Simulation summary

According to r2SCAN+rVV10, monoclinic MoSn3As6 in P2_1, monoclinic has a volume of 21.8 Å3/atom.